formula  space group  case  functional  result  experiment
MgCd2HgS4  P3m1  -  PET-OMat-S (machine-learned potential)  elastic modulus C44 15.24 GPa; Poisson's ratio (Hill) 0.354; longitudinal sound speed in the polycrystalline material 4.012 km/s; polycrystalline transverse sound velocity 1.908 km/s; Debye temperature from elastic constants 216.9 K  -
HfZrGe2O8  I-4m2  -  SevenNet-l3i5 (machine-learned potential)  elastic modulus C44 79.89 GPa; Poisson's ratio (Hill) 0.314; longitudinal sound speed in the polycrystalline material 7.017 km/s; polycrystalline transverse sound velocity 3.651 km/s; Debye temperature from elastic constants 531.3 K  -
HfSiC2  P3m1  -  PET-OMat-S (machine-learned potential)  elastic modulus C44 16.31 GPa; Poisson's ratio (Hill) 0.364  -
MgHg2STe2  P3m1  -  MACE-MPA-0 (machine-learned potential)  elastic modulus C44 13.49 GPa; Poisson's ratio (Hill) 0.330; longitudinal sound speed in the polycrystalline material 3.102 km/s; polycrystalline transverse sound velocity 1.561 km/s; Debye temperature from elastic constants 162.5 K  -
body-centered cubic Na  -  -  PBE+D3(BJ)  elastic modulus C44 7.00 GPa; Poisson's ratio (Hill) 0.337  C44 = 4 GPa (single crystal), Poisson's ratio = 0.34 (bcc, 298 K)
NaMnP  P4/nmm  -  MACE-MPA-0 (machine-learned potential)  elastic modulus C44 29.21 GPa; Poisson's ratio (Hill) 0.194; longitudinal sound speed in the polycrystalline material 4.678 km/s; polycrystalline transverse sound velocity 2.881 km/s; Debye temperature from elastic constants 367.5 K  -
Ba2NbSnO6  P4/mmm  -  SevenNet-0 (machine-learned potential)  elastic modulus C44 64.77 GPa  -
WP  P-6m2  -  PET-OMAD-S (machine-learned potential)  elastic modulus C44 188.4 GPa  -
SnSi5Ge6  P-4m2  -  PET-OMAD-S (machine-learned potential)  elastic modulus C44 45.87 GPa  -
wurtzite HgTe  -  at the lattice parameters of CdTe  DFT (PBEsol)  elastic modulus C44 11.10 GPa; Poisson's ratio (Hill) 0.368; longitudinal sound speed in the polycrystalline material 2.821 km/s; polycrystalline transverse sound velocity 1.288 km/s; Debye temperature from elastic constants 133.6 K  unstrained HgTe (F-43m): Poisson's ratio = 0.35 (290 K, Hill average from single-crystal stiffnesses), longitudinal speed of sound = 2.76 km/s (298 K); unstrained HgTe (zinc blende, F-43m): Debye temperature = 142 K (from elastic constants)
Fe2CoPd  P4/mmm  -  EAM (force field)  elastic modulus C44 82.95 GPa; Poisson's ratio (Hill) 0.357; longitudinal sound speed in the polycrystalline material 4.932 km/s; polycrystalline transverse sound velocity 2.328 km/s; Debye temperature from elastic constants 336.1 K  -
Mg6SSe4Te  P3m1  -  PET-OMat-S (machine-learned potential)  elastic modulus C44 12.64 GPa; Poisson's ratio (Hill) 0.342; longitudinal sound speed in the polycrystalline material 4.502 km/s; polycrystalline transverse sound velocity 2.205 km/s; Debye temperature from elastic constants 244.4 K  -